Simulation summary

formula, space group, method, average Li Bader charge [e], average Cu Bader charge [e], average Np Bader charge [e], average O Bader charge [e]
LiCuNpO₄, Imma, r²SCAN+U, 0.91, 0.77, 2.76, -1.11